{"formula": "BaTiO3/BaxSr1−xTiO3 (x = 0.5) heterojunction (substrate: Ba0.5Sr0.5TiO3(001))", "xc": "a dielectric-dependent hybrid with spin–orbit coupling", "remark": "this method failed a lab check: barrier for electrons", "CBO (Ba0.5Sr0.5TiO3 − BaTiO3) [eV]": 0.0825}
{"formula": "BeSiN2(010) on a Ge(111) substrate", "xc": "r2SCAN+rVV10 with HSE06 band edges", "VBO (BeSiN2 − Ge) [eV]": -2.80, "CBO (BeSiN2 − Ge) [eV]": 3.03}
{"formula": "BiOCl(001) on an InP(100) substrate", "xc": "r2SCAN+rVV10 with HSE06 band edges", "VBO (BiOCl − InP) [eV]": -3.36, "CBO (BiOCl − InP) [eV]": -1.38}
{"formula": "Im-3m Ta(111) on P-3m1 La2O2Se(0001)", "xc": "r2SCAN+rVV10 with HSE06 band edges", "remark": "this method failed a lab check: a barrier's change between two metals on one substrate", "n-type Schottky barrier [eV]": 0.805, "p-type Schottky barrier [eV]": 2.46}
{"formula": "Pt(100) on top of WN(10-12), coincidence cell 3", "xc": "r2SCAN+rVV10", "work of separation per unit area [J/m2]": 5.90, "shortest nearest-neighbour distance across the interface [angstrom]": 2.65, "contact potential difference Φ(Pt) − Φ(WN) [eV]": 1.41}
{"formula": "In(SeO3)(OH)", "sg": "P-1, no. 2", "xc": "r2SCAN+rVV10", "ΔE_f [eV/atom]": -1.3}
{"formula": "interface between amorphous Al0.5Y0.5O1.29N0.14 and 4H-SiC", "xc": "r2SCAN with hybrid band edges", "remark": "a learned potential made the glass", "ΔE_v (barrier for holes) [eV]": 1.79}
{"formula": "La2O2S(0001) on a Ta3N5(001) substrate", "xc": "r2SCAN+rVV10 with HSE06 band edges", "VBO (La2O2S − Ta3N5) [eV]": -0.903, "CBO (La2O2S − Ta3N5) [eV]": 0.945}
{"formula": "P63/mmc Mg(10-11) on P21/c La2SiO5(10-1)", "xc": "r2SCAN+rVV10", "remark": "this method failed a lab check: work of separation", "work of separation per unit area [J/m2]": 0.911}
{"formula": "Na(100) on top of TiAl(001)", "xc": "r2SCAN+rVV10", "work of separation per unit area [J/m2]": 1.34, "shortest nearest-neighbour distance across the interface [angstrom]": 3.13, "contact potential difference Φ(Na) − Φ(TiAl) [eV]": -2.02}
{"formula": "AlB2-type YSi2(10-10) on top of tetragonal ZrO2(001)", "xc": "r2SCAN+rVV10", "shortest nearest-neighbour distance across the interface [angstrom]": 1.74, "dipole-induced potential shift at the interface [eV]": 0.113}
{"formula": "Hf3In on amorphous HfO2", "xc": "r2SCAN with HSE06 band edges", "remark": "a learned potential made the glass; doubtful", "p-type Schottky barrier [eV]": 4.29}
{"formula": "InxGa1−xAs (x = 0.5625)/In0.375Al0.625As0.875P0.125 heterojunction (substrate: In0.625Al0.375As(001))", "xc": "HSE06 with spin–orbit coupling", "CBO (In0.375Al0.625As0.875P0.125 − In0.5625Ga0.4375As) [eV]": 0.755, "VBO (In0.5625Ga0.4375As − In0.375Al0.625As0.875P0.125) [eV]": 0.288, "calculated bandgap of In0.5625Ga0.4375As [eV]": 0.540, "calculated bandgap of In0.375Al0.625As0.875P0.125 [eV]": 1.58}
{"formula": "Pt(001) on ZrO2(101) (tetragonal zirconia structure)", "xc": "r2SCAN+rVV10 with HSE06 band edges", "n-type Schottky barrier [eV]": 2.41}
{"formula": "W3Al", "sg": "Pm-3n", "xc": "r²SCAN", "ΔE_f [eV/atom]": -0.1}
{"formula": "BaSe(100) on top of Ba2PCl(10-14)", "xc": "r2SCAN+rVV10", "work of separation per unit area [J/m2]": 0.858, "shortest nearest-neighbour distance across the interface [angstrom]": 3.22, "dipole-induced potential shift at the interface [eV]": 0.238}